DFT results

Crystal, Case, Theory, Remark, Result
H_i close to the Ge(110)–GeO2 boundary, "d = 1.8 Å from interface 2 into a-GeO2, bonding: 1 O (q = +1), 1 O (q = -1)", r²SCAN, "one site in one model; the H stays a proton, with its electrons on the stack's own atoms; its depth differs with its charge; the same calculation in HSE06 missed its lab check", defect effective U parameter centered on charge state 0 -0.39 eV
gallium monophosphide, "antisite gallium on the phosphorus sublattice (Ga_P), q = -1, S = 1/2, approximate Cs symmetry", PBEsol on HSE06 geometries, -, N↑ − N↓ summed over all Ga atoms 0.60 electrons; N↑ − N↓ summed over all P atoms 0.40 electrons